First-principles data

[r2SCAN+rVV10] clean Pt(111) surface, reaction Ru(tmm)(CO)3 → C7H5O3Ru* + H* (by C-H scission; Ru(tmm)(CO)3 = tricarbonyl(trimethylenemethane)ruthenium) at a full inhibitor layer of acetylacetone (enol) (bound by Hacac → C5H7O2* + ½ H2; 2.4 per nm²), 1.67 nm² cell: transition-state C–H distance (reacting atoms) = 1.55 Å, transition-state H–Pt distance (reacting atoms) = 1.66 Å, transition-state C–Pt distance (reacting atoms) = 2.09 Å
[r2SCAN-D4//ωB97X-D3(BJ)] dissociative electron ionisation of an isolated FeF molecule (products: Fe, F⁺, 2 e⁻) (remark: not checked against measurements; a ground state's spin is unsure): thermochemical threshold at 0 K = 22.58 eV
[RPBE on PBEsol geometries] ruthenium metal (P63/mmc), Cr on Ru's site at the prismatic ⟨a⟩ edge dislocation, Burgers vector 1/3⟨11-20⟩, line along [0001], glide plane (1-100), one defect per 8.5 Å of line (remark: the same calculation in r2SCAN missed its lab check in other metals): defect–dislocation binding energy, positive for attraction = 0.45 eV
[r2SCAN+rVV10] Ca-Sn co-doped wurtzite AlN with 4.17% Ca and 4.17% Sn on the cation sites, stress-free, one quasi-random Al44Ca2Sn2N48 cell: mean Born effective charge of Al, ⊥ c = 2.54 e, mean Z*∥(Al), parallel to c = 2.69 e, mean Born effective charge of Ca, ⊥ c = 2.15 e, mean Z*∥(Ca), parallel to c = 2.20 e, mean Born effective charge of Sn, ⊥ c = 3.15 e, mean Z*∥(Sn), parallel to c = 3.48 e
[r2SCAN molecular dynamics] Si (Fd-3m), recoiling Si atom, bonded to 4 Si, 144-atom cell at 0 K, kicked along [-0.49 -1 -0.87], 56° from pointing at a bonded neighbour, on a line that passes 1.4 Å from the Si atom 3.6 Å ahead, one trajectory after a recoil of 18.8 eV (remark: from the last frame, without relaxing): number of Si lattice sites left unoccupied = 1, number of displaced atoms remaining (interstitial, off-site or antisite) = 1, N_repl (same-species replacements) = 1, final displacement of the primary knock-on atom = 4.3 Å
[r2SCAN on r2SCAN+rVV10 geometries] fluorosilicate glass (SiOF) with 7% F (modelled as Si36F8O68), reaction Si-O + HF → Si-F + H-O of one molecule with one Si-O bond, at one 1.63 Å bond picked as typical, with the attacked Si bonded to 4 O, and the leaving O to 2 Si at an angle of 130° to the bond (remark: not checked against measurements; the glass is a bond-switching model): E(pre-reaction complex) − E(empty glass) − E(free molecule) = 0.16 eV
[r2SCAN on r2SCAN+rVV10 geometries] gaseous (dimethylamino)trimethylsilane (SiMe3(NMe2)), N atom (bonded to 2 C and Si), isolated molecule: Bader charge on N in the ground state = -1.53 e, Bader charge on N in the core-hole state, including the charge of the hole = -1.32 e
[B2GP-PLYP-D3(BJ)//ωB97X-D3(BJ)] the gas-phase dissociative ionization e⁻ + ZnMePh → ZnMe⁺ + Ph + 2 e⁻ (remark: not checked against measurements): thermochemical threshold at 0 K = 10.82 eV
[RPBE on rescaled r2SCAN geometries] rhodium silicide (Pnma), free-standing 0.58 nm diameter [010] nanowire, 6 atoms per repeat, as Rh3Si3: DOS at EF = 0.544 states/(eV atom)
[PBE0-D3(BJ)//ωB97X-D3(BJ)] gas-phase dissociation TeMe(CF3) → TeMe + CF3 (remark: not checked against measurements): energy required to break the bond at T = 0 K = 2.14 eV
[r2SCAN+rVV10] monoclinic (P21/c) Hf0.5Zr0.5O2 with Al on 12.5% of the cation sites and compensating vacancies on 3.12% of the O sites, clamped to the polar phase's (001) plane at +2% biaxial strain, in its own lowest orientation, one quasi-random Hf14Zr14Al4O62 cell (remark: not checked against measurements): ⟨ε^S⟩, static relative permittivity = 17.9, static relative permittivity perpendicular to the film, strain fixed, long and twofold axes in-plane = 19.2, average ion-clamped dielectric constant ε∞ = 4.52, smallest principal value of εr^S (static) = 15.7, intermediate principal component of the static permittivity tensor (clamped) = 18.4, largest principal static relative permittivity ε^S = 19.7
[r2SCAN+rVV10] zincblende indium(III) phosphide (F-43m), Pd substituting for In (Pd_In) (remark: this charge state isn't settled): shortest Pd–P separation, defect charge +1 = 2.33 Å, magnitude of the Pd displacement from its lattice site for defect charge +1 = 0.15 Å, shortest Pd–P separation, defect charge -1 = 2.35 Å, magnitude of the Pd displacement from its lattice site for defect charge -1 = 0.08 Å
[transition-state theory on optB88-vdW//r2SCAN+rVV10 (no better than guessing on published processes)] bare Cu(111) versus methylated amorphous SiO2 (SiOCH model) with 2.8 Si-CH3 per nm² and 1.4 OH per nm², initial uptake of TiBr4 after the inhibitor (dimethylamino)trimethylsilane (100 Pa; a full layer wherever it stays), precursor at 10 Pa (remark: r2SCAN+rVV10 missed its lab check on sticking probabilities; first steps on ideal surfaces, not a film's selectivity; one patch of a glass that a learned potential made; the limits are for a further step that takes 1 s or no time; the slab may have a lower form; this approach missed its lab check on selectivity; uptake on Cu(111) is rough): lower bound on the uptake rate on Cu(111) relative to that on SiOCH at 250 °C, as log10 = 2.9, lower bound on the uptake rate on Cu(111) relative to that on SiOCH at 400 °C, as log10 = -0.5, lower bound on the uptake rate on Cu(111) relative to that on SiOCH at 550 °C, as log10 = -2.6, log10(uptake rate on Cu(111) / uptake rate on SiOCH) at 250 °C, upper limit = 7.0, log10(uptake rate on Cu(111) / uptake rate on SiOCH) at 400 °C, upper limit = 6.3, log10(uptake rate on Cu(111) / uptake rate on SiOCH) at 550 °C, upper limit = 5.8
[ωB97M-V//ωB97X-D3(BJ)] gaseous ScCl2(OMe), name: dichloro(methoxo)scandium: cation relaxation energy (E_relaxed − E_neutral geometry) = -0.68 eV, anion relaxation energy (E_relaxed − E_neutral geometry) = -0.25 eV
[transition-state theory on rev-vdW-DF2//r2SCAN+rVV10] amorphous Al2O3 with an OH density of 7.2 per nm², holding the product of O-H* + MoOCl4 → O-MoOCl3* + HCl, reaction MoOCl3* + H2 → MoHCl3(OH)*, 1.11 nm² cell, gas at 10 Pa (remark: not checked against measurements; one patch of a glass that a learned potential made; the product can fall back, so it assumes a further step that takes 1 s; the slab has a lower form; with estimated vibrations): log10 of the net turnover frequency in s⁻¹ at 150 °C, neglecting competing reactions = -18.7, log10 of the net turnover frequency in s⁻¹ at 250 °C, neglecting competing reactions = -15.9, log10 of the net turnover frequency in s⁻¹ at 350 °C, neglecting competing reactions = -15.2, log10 of the net turnover frequency in s⁻¹ at 450 °C, neglecting competing reactions = -14.7
[r²SCAN] hafnia (Pca21), N-H pair (N_O–H_i), charge 0, at a 3-fold site of O, C1 symmetry, atom: the defect's N, with 1 H, 3 Hf and 1 O as neighbours: ωE (stiffest axis, all other atoms clamped) = 929 cm-1, Einstein wavenumber along the intermediate principal axis (all other atoms fixed) = 704 cm-1, Einstein-oscillator wavenumber ν̃_E for one atom vibrating along its axis of smallest force constant in an otherwise rigid lattice = 521 cm-1